Calculated properties

Crystal, Case, Method, Remark, Harmonic vibrational frequency of the band's lowest mode [cm^-1], ν̃_harm of the band's highest-wavenumber component [cm^-1]
a-SiO2 surface at a coverage of 4.1 OH/nm², "band of the Si-O stretch of OH bonded to Si (mixed with the motion of the slab's own bonds; 2 modes per cell) at the reacting site after the step O-H* + O-SiMe2(NMe2)* → (O)2SiMe2* + HNMe2 (earlier: SiMe2(NMe2)2 binds at O-H and loses NMe2 as HNMe2), 1.5 nm² surface cell", r2SCAN+rVV10, "such values missed their lab check in r2SCAN+rVV10; one small patch, and a learned potential made the glass; the product may have lower forms", 964, 984